DFT-r2SCAN gives Ni substituting for Cu at the Σ5 (310)[001] symmetric tilt grain boundary in θ-CuAl2 (solute coverage of 2.2 nm⁻²) (remark: may include another fault beside the boundary) a shortest Ni-Al contact of 2.33 Å, a shortest Ni-Cu contact of 2.35 Å, a Bader charge on the nickel solute of -2.95 e and an increase in normal expansion over the pure, solute-free grain boundary of -0.05 Å.